{"compound": "InLiCl2", "space_group": "R-3m", "system": "at a pressure of 9 GPa", "method": "r²SCAN", "volume [Å³/atom]": 18.4}
{"compound": "HgCdSSe", "space_group": "P3m1", "method": "PBE", "lowest zone-centre optic mode frequency (negative when imaginary) [1/cm]": 27.89}